Simulation summary

The band of the symmetric C-H stretch of CH3 bonded to N (3 modes per cell) at the reacting site before the step O-H* + O-Hf(NEtMe)3* → (O)2Hf(NEtMe)2* + HNEtMe (earlier: Hf(NEtMe)4 binds at O-H and loses NEtMe as HNEtMe) on amorphous SiO2 with 4.1 OH per nm² (1.5 nm² cell) was studied in DFT (PBEsol) (remark: such values missed their lab check in r2SCAN+rVV10; one small patch, and a learned potential made the glass), where its intensity-weighted centroid of the harmonic frequencies equals 2879 cm^-1.
A tin substitutional neighboring hydrogen in an interstitial position (Sn_Si–Hᵢ) in diamond cubic Si (charge -1, C3v symmetry, local vibrational mode: the highest of 2, mainly a stretch of Si-H) was studied in RPBE at r2SCAN's lattice (remark: rough, as the stretch pulls hard on its neighbours), where its harmonic frequency calculated in the 64-atom host supercell with one k-point equals 1318 cm^-1.